We ran r2SCAN+rVV10 on Mg replacing Ga (MgGa) (site 1 of 2) in monoclinic InGa2Al2Sb5 [Cm, #8] (1 in 6) (remark: doubtful) and found that its substitution energy is 0.1 eV. When Fe replacing Co (FeCo) in tetragonal Co4PdSe8 [I-4m2, #119] (1 in 8) is calculated with HSE06 hybrid DFT, the total spin magnetic moment of the cell is 2.964 μB and the max. atomic spin moment m_s is 2.908 μB. When Pb replacing Ge (PbGe) in tetragonal CaPtGeSi2 [I4mm, #107] (1 in 9) is calculated with r2SCAN meta-GGA, the mean density of states in a window of roughly ±0.4 eV centred on E_F is 0.277 states/eV per atom. When Zn replacing Sn (ZnSn) in tetragonal Pd9Sn2Bi [P4/mmm, #123] (1 in 4) is calculated with HSE06 hybrid DFT, the substitution energy is 0.6 eV. We ran r2SCAN meta-GGA on monoclinic Mn2Ni4Zn3 [C2/m, #12] and found that its mean density of states in a window of roughly ±0.2 eV centred on E_F is 0.459 states/eV per atom, its spin polarization near E_F is -13.63 % and its max. atomic spin moment m_s is 3.596 μB. We ran HSE06 hybrid DFT on ZrTi5Co4Si6 [Amm2] and found that its mean density of states in a window of roughly ±0.4 eV centred on E_F is 0.493 states/eV per atom and its excess enthalpy over a mechanical mixture of Cmcm Zr3Co2Si3 and Cmcm Ti3Co2Si3 is 10.95 meV/atom. When the tetragonal CaMgPt2Al(100) surface [I-4m2, #119] (6.1 Å film) is calculated with HSE06 hybrid DFT (remark: doubtful), the mean density of states in a window of roughly ±0.2 eV centred on E_F is 0.244 states/eV per atom. When the orthorhombic RhAsS(010) surface [Pca21, #29] (17.3 Å film) is calculated with HSE06 hybrid DFT, the average nearest-neighbor distance is 2.297 Å, the film thickness (nucleus to nucleus) is 15.64 Å and the shortest nearest-neighbor distance is 2.230 Å. When Zn replacing Al (ZnAl) (next to 6 Al, 2 Nb, 2 Ti and 2 W) in tetragonal TiNbWAl5 [P4/mmm, #123] (1 in 20) is calculated with r2SCAN+SOC, the substitution energy is 0.2 eV. We ran HSE06 hybrid DFT on the trigonal UBi2O6(11-20) surface [P-3m1, #164] (7.7 Å film) and found that its ionization energy is 6.0 eV. When rhombohedral CoPdGe4 [R-3m, #166] is calculated with HSE06 hybrid DFT, the mean density of states in a window of roughly ±0.4 eV centred on E_F is 0.256 states/eV per atom. When triclinic Hg2ZnCd3S2Se4 [P1, #1] is calculated with PET-OMat-S+D3(BJ) (machine-learned potential), the isotropic shear modulus μ (Hill approximation) is 16.21 GPa, the Young's modulus (Voigt–Reuss–Hill average) is 44.17 GPa, the highest Γ-point phonon frequency of the simulation cell is 284.5 1/cm, the excess enthalpy over a mechanical mixture of Cm HgZn2SSe2 and Cm HgCd2SSe2 is 2.261 meV/atom, the VRH Poisson's ratio is 0.362 and the longitudinal acoustic velocity (polycrystalline average) is 3.495 km s⁻¹. When the (10-10) surface of Hf2Pd3In [P-3m1] (12.0 Å film) is calculated with WC, the work function Φ is 3.9 eV. When rhombohedral Au5Sn [R32, #155] is calculated with HISS, the mean density of states in a window of roughly ±0.4 eV centred on E_F is 0.227 states/eV per atom. We ran rigid-ion Morse (force field) on Sr3ScCrO6 [R-3c] (remark: not the ground state) and found that its isotropic shear modulus μ (Hill approximation) is 54.38 GPa, its Young's modulus (Voigt–Reuss–Hill average) is 138.0 GPa, its elastic modulus C11 is 164.4 GPa, its elastic modulus C12 is 65.23 GPa, its elastic modulus C13 is 44.91 GPa and its elastic modulus C33 is 268.4 GPa. When the (100) surface of InGaNSb [Pmn21] (5.7 Å film) is calculated with GAM, the electron affinity is 4.3 eV.